According to DFT (r2SCAN), one impact of a neutral 8 eV He atom on adsorbate-free W(100) (incident along the normal, on a line that passes 1.46 Å from W at the top and 1.59 Å from W at the top, slab at 0 K, at the moment of the greatest force on the projectile) (remark: not checked against measurements; one trajectory, not a mean) has a potential energy relative to the slab at rest and the projectile at infinity of 6.34 eV. At the r2SCAN+rVV10 on r2SCAN geometries level, one impact of a neutral 6.8 eV Xe atom on adsorbate-free Pt(111) (at peak projectile force in an impact at 30° to the surface normal on a slab at 0 K, incoming line at perpendicular distances of 1.27 and 1.59 Å from two uppermost Pt atoms) (remark: not checked against measurements; one trajectory, not a mean) shows a potential energy relative to the slab at rest and the projectile at infinity of 3.15 eV. At the DFT (r2SCAN) level, one impact of a neutral 25 eV Ar atom on dimerized Si(100) (2×1) with a single F chemisorbed on every dimer atom (incident along the normal, on a line that passes 1.31 Å from Si 2.5 Å below the top and 0.63 Å from Si 3.9 Å below the top, slab at 0 K, at the moment of the greatest force on the projectile) (remark: not checked against measurements; one trajectory, not a mean) shows a potential energy relative to the slab at rest and the projectile at infinity of 10.13 eV.